Calculated properties

Q: What does HSE06 + SOC give for velikite (SnHgCu$_{2}$S$_{4}$)?
A: The intrinsic thermopower at 600 K with a scattering rate proportional to the density of states is -580 μV K⁻¹ and the intrinsic thermopower at 900 K with a scattering rate proportional to the density of states is -377 μV K⁻¹.

Q: What does HSE06 + SOC give for ZrPbTl$_{2}$Se$_{4}$ (C2/c)?
A: The intrinsic thermopower at 600 K with a scattering rate proportional to the density of states is 160 μV K⁻¹ and the intrinsic thermopower at 900 K with a scattering rate proportional to the density of states is 151 μV K⁻¹.

Q: What does r²SCAN + SOC give for MoN2 (P-6m2) (remark: The undoped crystal's own electrons and holes change the coefficient by 10 μV/K or more up to 10¹⁸ per cm³ at 900 K, and the second set's often at heavier doping and lower temperature too. Those values hang on the gap, and on giving electrons and holes the same relaxation time. r2SCAN usually makes a gap too narrow. HSE06 gives these bands a gap of 1.17 eV)?
A: The intrinsic thermopower at 600 K with a scattering rate proportional to the density of states is 707 μV K⁻¹ and the intrinsic thermopower at 900 K with a scattering rate proportional to the density of states is 503 μV K⁻¹.

Task: estimate the HSE06 + SOC result for CdSiAsP (Cc).
Answer: intrinsic thermopower at 900 K with a scattering rate proportional to the density of states -599 μV K⁻¹

Task: estimate the r²SCAN + SOC result for ordered Hf$_{0.25}$Zr$_{0.75}$S$_{2}$ (R$\bar{3}$m) (remark: The undoped crystal's own electrons and holes change the coefficient by 10 μV/K or more up to 10¹⁸ per cm³ at 900 K, and the second set's often at heavier doping and lower temperature too. Those values hang on the gap, and on giving electrons and holes the same relaxation time. r2SCAN usually makes a gap too narrow. HSE06 gives these bands a gap of 1.60 eV).
Answer: intrinsic thermopower at 600 K with a scattering rate proportional to the density of states -497 μV K⁻¹ and intrinsic thermopower at 900 K with a scattering rate proportional to the density of states -280 μV K⁻¹

Task: estimate the r²SCAN + SOC result for CoP$_{2}$ (P2$_{1}$/c) (remark: The undoped crystal's own electrons and holes change the coefficient by 10 μV/K or more up to 10¹⁹ per cm³ at 600 K and up to 10²⁰ at 900 K, and the second set's often at heavier doping and lower temperature too. Those values hang on the gap, and on giving electrons and holes the same relaxation time. r2SCAN usually makes a gap too narrow. HSE06 gives these bands a gap of 0.77 eV).
Answer: intrinsic thermopower at 300 K with a scattering rate proportional to the density of states 897 μV K⁻¹, intrinsic thermopower at 600 K with a scattering rate proportional to the density of states 423 μV K⁻¹ and intrinsic thermopower at 900 K with a scattering rate proportional to the density of states 247 μV K⁻¹

Q: What does r²SCAN + SOC give for SnP3 (R-3m) (remark: The undoped crystal's own electrons and holes change the coefficient by 10 μV/K or more up to 10²¹ per cm³ at 300 K, up to 10²¹ at 600 K and up to 10²¹ at 900 K, and the second set's often at heavier doping and lower temperature too. Those values hang on the overlap, and on giving electrons and holes the same relaxation time. r2SCAN can close a real gap. HSE06 gives these bands no gap)?
A: The intrinsic thermopower at 300 K with a scattering rate proportional to the density of states is 7 μV K⁻¹, the intrinsic thermopower at 600 K with a scattering rate proportional to the density of states is 12 μV K⁻¹ and the intrinsic thermopower at 900 K with a scattering rate proportional to the density of states is 14 μV K⁻¹.

Q: What does r²SCAN + SOC give for Ag3AsSe4 (I-42m) (remark: The undoped crystal's own electrons and holes change the coefficient by 10 μV/K or more up to 10¹⁹ per cm³ at 300 K, up to 10²⁰ at 600 K and up to 10²⁰ at 900 K, and the second set's often at heavier doping and lower temperature too. Those values, of which some even have their sign reversed, hang on the gap, and on giving electrons and holes the same relaxation time. r2SCAN usually makes a gap too narrow. HSE06 gives these bands a gap of 0.56 eV)?
A: The intrinsic thermopower at 300 K with a scattering rate proportional to the density of states is -12 μV K⁻¹, the intrinsic thermopower at 600 K with a scattering rate proportional to the density of states is -4 μV K⁻¹ and the intrinsic thermopower at 900 K with a scattering rate proportional to the density of states is 5 μV K⁻¹.

Task: estimate the r²SCAN + SOC result for InBiS$_{3}$ (Pnma).
Answer: intrinsic thermopower at 900 K with a scattering rate proportional to the density of states -779 μV K⁻¹

Q: What does HSE06 + SOC give for ordered Bi$_{2}$Te$_{2.5}$Se$_{0.5}$ (C2/m)?
A: The intrinsic thermopower at 300 K with a scattering rate proportional to the density of states is -55 μV K⁻¹, the intrinsic thermopower at 600 K with a scattering rate proportional to the density of states is -72 μV K⁻¹ and the intrinsic thermopower at 900 K with a scattering rate proportional to the density of states is -76 μV K⁻¹.

Task: estimate the r²SCAN + SOC result for MoV$_{2}$O$_{8}$ (C2/m) (remark: The undoped crystal's own electrons and holes change the coefficient by 10 μV/K or more up to 10²⁰ per cm³ at 300 K, up to 10²¹ at 600 K and up to 10²¹ at 900 K, and the second set's often at heavier doping and lower temperature too. Those values, of which some even have their sign reversed, hang on the gap, and on giving electrons and holes the same relaxation time. r2SCAN usually makes a gap too narrow. HSE06 gives these bands a gap of 0.82 eV).
Answer: intrinsic thermopower at 300 K with a scattering rate proportional to the density of states -236 μV K⁻¹, intrinsic thermopower at 600 K with a scattering rate proportional to the density of states -146 μV K⁻¹ and intrinsic thermopower at 900 K with a scattering rate proportional to the density of states -115 μV K⁻¹

Q: What does r²SCAN + SOC give for U$_{3}$CaK$_{4}$O$_{12}$ (Im$\bar{3}$m)?
A: The intrinsic thermopower at 900 K with a scattering rate proportional to the density of states is 1013 μV K⁻¹.

Q: What does HSE06 + SOC give for SnS (P$\bar{1}$)?
A: The intrinsic thermopower at 600 K with a scattering rate proportional to the density of states is -531 μV K⁻¹ and the intrinsic thermopower at 900 K with a scattering rate proportional to the density of states is -424 μV K⁻¹.

Task: estimate the r²SCAN + SOC result for anti-Ruddlesden–Popper Ca$_{4}$As$_{2}$O.
Answer: intrinsic thermopower at 900 K with a scattering rate proportional to the density of states -756 μV K⁻¹

Q: What does HSE06 + SOC give for ordered Hf$_{0.5}$Ti$_{0.5}$S$_{2}$ (C2/m)?
A: The intrinsic thermopower at 600 K with a scattering rate proportional to the density of states is 320 μV K⁻¹ and the intrinsic thermopower at 900 K with a scattering rate proportional to the density of states is 292 μV K⁻¹.

Task: estimate the r²SCAN + SOC result for ordered GeTe$_{0.75}$S$_{0.25}$ (P2/c) (remark: The undoped crystal's own electrons and holes change the coefficient by 10 μV/K or more up to 10¹⁸ per cm³ at 600 K and up to 10¹⁹ at 900 K, and the second set's often at heavier doping and lower temperature too. Those values hang on the gap, and on giving electrons and holes the same relaxation time. r2SCAN usually makes a gap too narrow. HSE06 gives these bands a gap of 0.65 eV).
Answer: intrinsic thermopower at 300 K with a scattering rate proportional to the density of states 535 μV K⁻¹, intrinsic thermopower at 600 K with a scattering rate proportional to the density of states 290 μV K⁻¹ and intrinsic thermopower at 900 K with a scattering rate proportional to the density of states 191 μV K⁻¹

Q: What does r²SCAN + SOC give for SnHgAg$_{2}$S$_{4}$ (Pmn2$_{1}$) (remark: The undoped crystal's own electrons and holes change the coefficient by 10 μV/K or more up to 10¹⁹ per cm³ at 600 K and up to 10¹⁹ at 900 K, and the second set's often at heavier doping and lower temperature too. Those values, of which some even have their sign reversed, hang on the gap, and on giving electrons and holes the same relaxation time. r2SCAN usually makes a gap too narrow. HSE06 gives these bands a gap of 1.04 eV)?
A: The intrinsic thermopower at 300 K with a scattering rate proportional to the density of states is -614 μV K⁻¹, the intrinsic thermopower at 600 K with a scattering rate proportional to the density of states is -297 μV K⁻¹ and the intrinsic thermopower at 900 K with a scattering rate proportional to the density of states is -192 μV K⁻¹.

Task: estimate the r²SCAN + SOC result for C$_{7}$H$_{6}$CuIN$_{4}$ (C2) (remark: The undoped crystal's own electrons and holes change the coefficient by 10 μV/K or more up to 10¹⁸ per cm³ at 900 K, and the second set's often at heavier doping and lower temperature too. Those values hang on the gap, and on giving electrons and holes the same relaxation time. r2SCAN usually makes a gap too narrow. HSE06 gives these bands a gap of 2.79 eV; The holes are so heavy that they may hop rather than move in bands, which the calculation assumes).
Answer: intrinsic thermopower at 900 K with a scattering rate proportional to the density of states -337 μV K⁻¹

Q: What does r²SCAN + SOC give for AlScSr$_{2}$Se$_{5}$ (Cmc2$_{1}$)?
A: The intrinsic thermopower at 900 K with a scattering rate proportional to the density of states is -652 μV K⁻¹.

Task: estimate the HSE06 + SOC result for CaMgGe (P-62m).
Answer: intrinsic thermopower at 300 K with a scattering rate proportional to the density of states -384 μV K⁻¹, intrinsic thermopower at 600 K with a scattering rate proportional to the density of states -211 μV K⁻¹ and intrinsic thermopower at 900 K with a scattering rate proportional to the density of states -149 μV K⁻¹

Q: What does r²SCAN + SOC give for RhNiAs (P4/nmm) (remark: The undoped crystal's own electrons and holes change the coefficient by 10 μV/K or more up to 10²¹ per cm³ at 300 K, up to 10²¹ at 600 K and up to 10²¹ at 900 K, and the second set's often at heavier doping and lower temperature too. Those values, of which some even have their sign reversed, hang on the overlap, and on giving electrons and holes the same relaxation time. r2SCAN can close a real gap. HSE06 gives these bands no gap)?
A: The intrinsic thermopower at 300 K with a scattering rate proportional to the density of states is -5 μV K⁻¹, the intrinsic thermopower at 600 K with a scattering rate proportional to the density of states is -12 μV K⁻¹ and the intrinsic thermopower at 900 K with a scattering rate proportional to the density of states is -17 μV K⁻¹.

Task: estimate the r²SCAN + SOC result for Al$_{4}$ThC$_{4}$ (I4/m) (remark: The undoped crystal's own electrons and holes change the coefficient by 10 μV/K or more up to 10¹⁹ per cm³ at 300 K, up to 10²⁰ at 600 K and up to 10²⁰ at 900 K, and the second set's often at heavier doping and lower temperature too. Those values, of which some even have their sign reversed, hang on the gap, and on giving electrons and holes the same relaxation time. r2SCAN usually makes a gap too narrow. HSE06 gives these bands a gap of 0.35 eV).
Answer: intrinsic thermopower at 300 K with a scattering rate proportional to the density of states -69 μV K⁻¹, intrinsic thermopower at 600 K with a scattering rate proportional to the density of states -120 μV K⁻¹ and intrinsic thermopower at 900 K with a scattering rate proportional to the density of states -130 μV K⁻¹

Q: What does r²SCAN + SOC give for InPt$_{5}$As (P4/mmm) (remark: The undoped crystal's own electrons and holes change the coefficient by 10 μV/K or more up to 10²⁰ per cm³ at 300 K, up to 10²¹ at 600 K and up to 10²¹ at 900 K, and the second set's often at heavier doping and lower temperature too. Those values, of which some even have their sign reversed, hang on the overlap, and on giving electrons and holes the same relaxation time. r2SCAN can close a real gap. HSE06 gives these bands no gap)?
A: The intrinsic thermopower at 300 K with a scattering rate proportional to the density of states is 11 μV K⁻¹, the intrinsic thermopower at 600 K with a scattering rate proportional to the density of states is 11 μV K⁻¹ and the intrinsic thermopower at 900 K with a scattering rate proportional to the density of states is 10 μV K⁻¹.

Q: What does r²SCAN + SOC give for ordered Hg$_{0.4}$Cd$_{0.4}$Zn$_{0.2}$Se (I$\bar{4}$m2) (remark: The undoped crystal's own electrons and holes change the coefficient by 10 μV/K or more up to 10¹⁹ per cm³ at 600 K and up to 10²⁰ at 900 K, and the second set's often at heavier doping and lower temperature too. Those values, of which some even have their sign reversed, hang on the gap, and on giving electrons and holes the same relaxation time. r2SCAN usually makes a gap too narrow. HSE06 gives these bands a gap of 0.68 eV)?
A: The intrinsic thermopower at 300 K with a scattering rate proportional to the density of states is -365 μV K⁻¹, the intrinsic thermopower at 600 K with a scattering rate proportional to the density of states is -167 μV K⁻¹ and the intrinsic thermopower at 900 K with a scattering rate proportional to the density of states is -111 μV K⁻¹.